Simulation summary

According to r2SCAN+rVV10, In_6 on β-Si3N4(10-10) (4.5 NH2 nm⁻² and 4.5 NH nm⁻²) (lowest-energy non-flat-lying structure) has a minimum In–In distance within the cluster of 2.83 Å, a d_min to surface N of 2.34 Å, a Q_Bader of the cluster of -0.03 e, a cluster net spin magnetic moment from Hirshfeld analysis of 0.0 μB and an energy to detach the cluster from the support with its shape held frozen (positive if bound) of 2.01 eV.